Relaxed structures from a DFT study of the gas-phase oxidative addition Ru(PhEt) + H2S → RuH(PhEt)(SH); PhEt: ethylbenzene

They can include metastable forms and fragments. Learned potentials proposed many of the starting structures.

A free molecule (8 C, 12 H, 1 Ru and 1 S atoms, singlet), relaxed in ωB97X-D3(BJ):
22
pbc="F F F"
Ru 1.234 -0.726 0.271
C -1.495 2.161 0.983
H -2.439 1.656 1.241
H -0.749 1.926 1.759
H -1.685 3.244 1.011
C -0.986 1.752 -0.396
H -1.75 1.967 -1.165
H -0.107 2.362 -0.659
C -0.585 0.301 -0.536
C -1.02 -0.701 0.345
H -1.661 -0.453 1.191
C -0.458 -2.014 0.256
H -0.692 -2.75 1.028
C 0.377 -2.392 -0.835
H 0.784 -3.402 -0.889
C 0.78 -1.401 -1.757
H 1.512 -1.633 -2.532
C 0.368 -0.057 -1.556
H 0.775 0.726 -2.198
H 2.774 -1.185 0.172
S 1.853 0.429 2.079
H 3.169 0.191 2.186
